Computed values

Crystal	Symmetry	System	Theory	Remark	Result
hexagonal Ru2SnSi	P-6m2	-	revTPSS	-	density of states within about 0.4 eV of the Fermi energy 1.095 states/eV per atom
hexagonal NbSSe	P-6m2	-	GFN1-xTB (tight binding)	-	density of states within about 0.4 eV of the Fermi energy 1.052 states/eV per atom
trigonal Sn4S3Se4Te	P3m1	with the lattice vectors of W4S3Se4Te	LDA	-	density of states within about 0.4 eV of the Fermi energy 0.489 states/eV per atom
MoCrB4	P6/mmm	+2.25% uniaxial strain along [1-100], other dimensions held	PBE	-	density of states within about 0.4 eV of the Fermi energy 0.450 states/eV per atom; largest local magnetic moment (spin contribution) 1.985 Bohr magnetons; strain energy per atom 7.481 meV per atom; applied uniaxial stress (σ > 0 for tension) 12.72 GPa
TaNb3Co8	P3m1	no spin	PBEsol	-	density of states within about 0.4 eV of the Fermi energy 1.482 states/eV per atom; relative energy (reference: run with ferromagnetic initial moments) 0.75 meV per Co atom
orthorhombic VRu2TaO8	Cmm2	with the lattice vectors of VNb2TaO8	LAK	-	density of states within about 0.4 eV of the Fermi energy 0.373 states/eV per atom; spin polarisation of the electronic states near the Fermi level -22.54 %; largest local magnetic moment (spin contribution) 1.199 Bohr magnetons
monoclinic Ru3PtNi8	C2/m	with the lattice vectors of Fe3PtNi8	PBEsol	-	density of states within about 0.4 eV of the Fermi energy 1.644 states/eV per atom
tetragonal Re3MoO12	P4/mmm	with the lattice vectors of W3MoO12	r2SCAN	doubtful	density of states within about 0.4 eV of the Fermi energy 0.209 states/eV per atom
orthorhombic Sn6C5Ge	Pmm2	-	optB86b-vdW	-	density of states within about 0.4 eV of the Fermi energy 0.068 states/eV per atom
γ-brass Au5Zn8	-	-	PBE	doubtful	density of states within about 0.4 eV of the Fermi energy 0.206 states/eV per atom
orthorhombic Li4Mn4PAs3	Amm2	-	PBEsol	-	density of states within about 0.4 eV of the Fermi energy 0.478 states/eV per atom; spin polarisation of the electronic states near the Fermi level 0.21 %; largest local magnetic moment (spin contribution) 1.667 Bohr magnetons
orthorhombic Nb2Co2CuAg	Pmma	shear strain of +1.5% between the [100] and [010] directions	WC	-	density of states within about 0.4 eV of the Fermi energy 1.288 states/eV per atom; spin polarisation of the electronic states near the Fermi level -2.94 %; largest local magnetic moment (spin contribution) 0.532 Bohr magnetons